crystal; system; theory; remark; result
H₃PO₄-induced Si–O bond scission in Si(OSiH₃)₂(CH₃)–OSiH₃ (low-k OSG cluster model) in water; associative pathway, 3 additional explicit waters, etchant concentration 1 mol/L; PBE0-D3(BJ)/SMD//B3LYP-D4; "this method missed its lab check; the change with temperature is unreliable"; log₁₀(k_TST/s⁻¹) per bond (160 °C, [etchant] = 1 M) -1.2
wet-chemical Si-H bond oxidation by aqueous H₂O₂ in a Si(GeH₃)(SiH₃)₂-H cluster representing SiGe; 3 more waters included explicitly, 1 mol dm⁻³ etchant, oxidation proceeds stepwise; LC-ωPBE-D3(BJ)/SMD//B3LYP-D4; "this method missed its lab check; the change with temperature is unreliable"; log₁₀(k_TST/s⁻¹) per bond (80 °C, [etchant] = 1 M) -13.2
the aqueous cleavage of the Si-N bond of SiF3-NHSiF3 (a cluster model of silicon nitride) by H3PO4; 3 further explicit waters, etchant at 1 mol/L, associative path; ωB97M-V/C-PCM//B3LYP-D4; "this method missed its lab check; the change with temperature is unreliable; ωB97M-V's Si-N barriers are far below those from measured etch rates"; "log₁₀(k_TST/s⁻¹) per bond (80 °C, [etchant] = 1 M) 5.4; log₁₀(k_TST/s⁻¹) per bond (160 °C, [etchant] = 1 M) 5.0"
cleavage of the Si–Ge bond by aqueous F⁻ in the SiF₃-Ge(GeH₃)₃ cluster model of SiGe; associative pathway, 3 additional explicit waters, etchant concentration 1 mol/L; PBE0-D3(BJ)/SMD//B3LYP-D4; "this method missed its lab check; the change with temperature is unreliable; rough, as its top isn't a saddle; ωB97M-V's barriers for Ge and SiGe are far above those from measured etch rates"; log₁₀(k_TST/s⁻¹) per bond (80 °C, [etchant] = 1 M) 5.9
aqueous-phase reaction of OH⁻ with SiH(SiH₃)₂-SiH₃ (Si cluster model) that breaks the Si-Si bond; associative pathway, 6 additional explicit waters, etchant concentration 1 mol/L; r2SCAN-D4/SMD//B3LYP-D4; "this method missed its lab check; the change with temperature is unreliable"; log₁₀(k_TST/s⁻¹) per bond (80 °C, [etchant] = 1 M) 1.3
OH⁻-driven aqueous cleavage of the Si-N bond in the Si-rich SiN_x model cluster Si(SiH₃)₃-NHSiH₃; associative pathway, 3 additional explicit waters, etchant concentration 1 mol/L; r2SCAN-D4/SMD//B3LYP-D4; "this method missed its lab check; the change with temperature is unreliable; ωB97M-V's Si-N barriers are far below those from measured etch rates"; log₁₀(k_TST/s⁻¹) per bond (80 °C, [etchant] = 1 M) 2.7
the aqueous oxidation of the Si-Si bond of Si(AsH2)(SiH3)(OH)-SiH3 (a cluster model of silicon with arsenic) by H2O2; 3 further explicit waters, etchant at 1 mol/L, multistep oxidation; LC-ωPBE-D3(BJ)/SMD//B3LYP-D4; "this method missed its lab check; the change with temperature is unreliable"; log₁₀(k_TST/s⁻¹) per bond (80 °C, [etchant] = 1 M) -5.1
F⁻ attack on Si(SiH₃)₃–H (molecular model of silicon) in water with rupture of the Si–H bond; associative pathway, 6 additional explicit waters, etchant concentration 1 mol/L; LC-ωPBE-D3(BJ)/SMD//B3LYP-D4; "this method missed its lab check; the change with temperature is unreliable"; log₁₀(k_TST/s⁻¹) per bond (80 °C, [etchant] = 1 M) -6.2
aqueous-phase attack of the HF₂⁻ ion that cleaves the Si–N bond of Si(OH)₃-NHSiH₃ (a cluster representing silicon nitride); associative pathway, 2 additional explicit waters, etchant concentration 1 mol/L; ωB97M-V/C-PCM//B3LYP-D4; "this method missed its lab check; the change with temperature is unreliable; ωB97M-V's Si-N barriers are far below those from measured etch rates"; log₁₀(k_TST/s⁻¹) per bond (80 °C, [etchant] = 1 M) 2.4
water-induced Ge–Si bond scission in aqueous GeH₂(SiH₃)-SiH₃ (a molecular model of SiGe); in neat water with 2 additional explicit waters, direct route without adduct formation; ωB97M-V/C-PCM//B3LYP-D4; "this method missed its lab check; the change with temperature is unreliable; ωB97M-V's barriers for Ge and SiGe are far above those from measured etch rates"; "base-10 logarithm of the per-bond Eyring rate (s⁻¹) in neat water at 80 °C -20.4; base-10 logarithm of the per-bond Eyring rate (s⁻¹) in neat water at 160 °C -15.6"
the aqueous cleavage of the Ga-O bond of Ga(OH)2(H2O)-OZn(OH)(H2O)2 (a cluster model of an oxide of In, Ga, Zn or Sn, such as IGZO or ITO) by H2O2 (keeping its O-O bond); 3 further explicit waters, etchant at 1 mol/L, a path on which the metal first binds the new group; ωB97M-V/C-PCM//B3LYP-D4; "this method missed its lab check; the metal has fewer neighbors than in many solids, so may react far more easily than its film; the metal may hold too few waters; ωB97M-V's barriers on metals are below measured ones; forms with a further bridge, which can be much lower, were left out"; log₁₀(k_TST/s⁻¹) per bond (25 °C, [etchant] = 1 M) 5.3
the aqueous cleavage of the Sc-O bond of Sc(OH)2(H2O)-OSc(OH)2(H2O) (a cluster model of Sc2O3) by HF2⁻; 3 further explicit waters, etchant at 1 mol/L, a path on which the metal first binds the new group; LC-ωPBE-D3(BJ)/SMD//B3LYP-D4; "this method missed its lab check; the metal has fewer neighbors than in many solids, so may react far more easily than its film; the metal may hold too few waters; ωB97M-V's barriers on metals are below measured ones; forms with a further bridge, which can be much lower, were left out"; log₁₀(k_TST/s⁻¹) per bond (25 °C, [etchant] = 1 M) 3.2
oxidative attack of H₂SO₅ on the Si–Ge bond of the SiH(GeH₃)₂–GeH₃ cluster model of SiGe in water; concerted oxidation pathway, 3 extra explicit waters, 1 mol L⁻¹ pre-associated etchant; LC-ωPBE-D3(BJ)/SMD//B3LYP-D4; "this method missed its lab check; the change with temperature is unreliable; ωB97M-V's barriers for Ge and SiGe are far above those from measured etch rates"; "lg(k/s⁻¹) per bond from Eyring theory at 80 °C and c(preassociated etchant) = 1 mol/L -12.2; lg(k/s⁻¹) per bond from Eyring theory at 130 °C and c(preassociated etchant) = 1 mol/L -10.3"
Zr–O bond cleavage in Zr(OH)₃-OZr(OH)₃ (a cluster model of ZrO₂) by HF in aqueous solution; plus 6 explicit H2O, etchant conc. 1 M, route beginning with attachment of the incoming group to the metal; PBE0-D3(BJ)/SMD//B3LYP-D4; "this method missed its lab check; the change with temperature is unreliable; the vibrations don't confirm a saddle; the metal has fewer neighbors than in many solids, so may react far more easily than its film; the metal may hold too few waters; ωB97M-V's barriers on metals are below measured ones; forms with a further bridge, which can be much lower, were left out"; log₁₀(k_TST/s⁻¹) per bond (80 °C, [etchant] = 1 M) 7.1
aqueous-phase Si–N bond scission by F⁻/NH₄⁺ in the SiN_x model cluster Si(NH₂)₂(OH)-NH₂; associative reaction path, 1 M etchant as a preformed complex, 3 added explicit waters; r2SCAN-D4/SMD//B3LYP-D4; "this method missed its lab check; the change with temperature is unreliable; ωB97M-V's Si-N barriers are far below those from measured etch rates"; lg(k/s⁻¹) per bond from Eyring theory at 80 °C and c(preassociated etchant) = 1 mol/L 7.3
aqueous cleavage of the Zn-O bond of Zn(OH)(H2O)2-OIn(OH)2(H2O) (a cluster model of an oxide of In, Ga, Zn or Sn, such as IGZO or ITO) by acid hydrolysis with H3O⁺; 1 M etchant, +3 explicit H2O, hydrolytic cleavage; ωB97M-V/C-PCM//B3LYP-D4; "this method missed its lab check; the change with temperature is unreliable; the metal has fewer neighbors than in many solids, so may react far more easily than its film; the metal may hold too few waters; ωB97M-V's barriers on metals are below measured ones; forms with a further bridge, which can be much lower, were left out"; "log₁₀(k_TST/s⁻¹) per bond (80 °C, [etchant] = 1 M) 9.2; log₁₀(k_TST/s⁻¹) per bond (160 °C, [etchant] = 1 M) 9.8"